According to r²SCAN, a (210) slab of Pd$_4$S (tetrapalladium sulfide) (P$\bar{4}$2$_1$c) has a surface energy per unit area of 1.23 J m⁻². According to r²SCAN, BaLaGaO$_4$ (P2$_1$2$_1$2$_1$) has a mass density of 6.34 g/cc, an energy relative to competing phases of -27 meV/atom and a cohesive energy of 5.85 eV/atom. At the r²SCAN level, UZr$_2$N$_3$ (C2/m) shows a weighted surface energy γ̄ (Wulff shape) of 1.477 J m⁻², a flatness of the Wulff polyhedron of 1, a particle elongation (Gibbs–Wulff construction) of 1.02 and an E$_{form}$ (5 nm NP) of -1.629 eV/atom. According to r2SCAN+rVV10, Ba2GeTe2S2 (P21/m) has an average volume per atom of 31.8 Å³ per atom. At the an optimally tuned hybrid (PBE-based) level, K$_4$Zr$_5$O$_{12}$ (P$\bar{3}$m1) shows a SR exact-exchange weight from optimal tuning of 26.1 % and a spread of the Wannier function used for tuning of 1.22 Å². According to r2SCAN+rVV10, a (010) slab of La$_3$Nd$_2$Sn$_4$ (P2$_1$/c) has a vacuum work function of 2.66 eV. At the r²SCAN level, Zr$_6$Co$_2$N (P2$_1$/c) shows a formation energy per atom of -0.57 eV/atom. According to r2SCAN+rVV10, NiAs-type magnesium telluride has a formation energy per atom of -1.01 eV/atom. Experimentally, MgTe (phase not stated) has a formation enthalpy of -209.3 kJ/mol (298.15 K). According to r²SCAN, a (130) slab of Zr$_3$GaO (Cmcm) (remark: on (130), next to Ga and Zr) has a r2SCAN final-state (FS) energy of H$_2$ split into neighbouring adsorbates of -1.77 eV. At the HSE level, Cs$_4$U$_3$Mo$_3$O$_{20}$ (P1) shows a net magnetization of 0.00 μB per atom. At the r²SCAN level, Y$_7$Zr$_8$TiN$_{16}$ (P$\bar{1}$) shows a mass density of 6.53 g/cc, an energy relative to competing phases of 31 meV/atom, a cohesive energy of 6.80 eV/atom and a total DOS at the Fermi energy of 0.24 per eV per atom. At the HSE level, BiSb3S6 (P21/m) shows a calculated band gap of 1.81 eV.